DFT results

Formula	Space group	Method	Result
TaMo₂(101) surface	I4/mmm	r²SCAN	surface energy 3.49 J/m²
chalcopyrite MgSnAs2	I-42d	DFT-LDA	mean surface energy of the equilibrium shape 0.73 J/m²; share of the equilibrium shape on its main form of face 30 %; flatness of the equilibrium shape 1; elongation of the equilibrium shape 1.02; sphericity of the equilibrium shape 0.96; formation energy of a 5 nm particle -0.124 eV per atom